1. NbPd6Au2 in P42/mnm: r2SCAN meta-GGA reflectance at a wavelength of 450 nm 64 %, reflectance at a wavelength of 550 nm 64 %, reflectance at a wavelength of 633 nm 62 %, reflectance at a wavelength of 650 nm 62 %
2. Ge4 Ir1 La2 Zn3 in P$\bar{4}$m2: r2SCAN meta-GGA ΔH$_f$ -0.56 eV per atom